Q: What does PET-OMat-S (machine-learned potential) give for NiCu2Al3 in P-3m1?
A: The lowest optical phonon at the zone centre (negative if imaginary) is 103.0 cm⁻¹.

Q: What does DFT-PBEsol give for TaNi in Cmcm?
A: The lowest optical phonon at the zone centre (negative if imaginary) is 117.0 cm⁻¹.

Q: What does DFT-r2SCAN give for TlIrTe2 in P-3m1 (in the KIrTe2 lattice)?
A: The lowest optical phonon at the zone centre (negative if imaginary) is 32.69 cm⁻¹.

Task: estimate the DFT-r2SCAN result for LiIrS2 in R-3m (remark: doubtful: two programs disagree under PBEsol).
Answer: lowest optical phonon at the zone centre (negative if imaginary) 85.56 cm⁻¹